DFT results

With r2SCAN meta-GGA, we obtain for a Ga atom (bonded to 4 O; 3.29 Å from the defect) at an O vacancy holding one H (charge -1; as H on metal; the missing O was bonded to 2 In, 1 Ga and 1 Zn; nearest metals In at 1.6 Å, In at 2.0 Å, Zn at 2.2 Å, Ga at 3.3 Å and Ga at 3.4 Å) in glassy InGaZnO₄ (remark: not checked against measurements; a learned potential made the glass; metals trap two of the electrons, and in HSE06 such forms are almost never as stable as charge +1; without the cell's charged background, about 0.2 eV higher per unit of positive charge; with the core hole its sign may differ) an initial-state ΔBE(Ga 1s) vs. the Ga mean in the defect-free film of -0.29 eV and an initial-state contribution to the Ga 1s binding energy shift, referenced to the same atom with no defect present of -0.03 eV.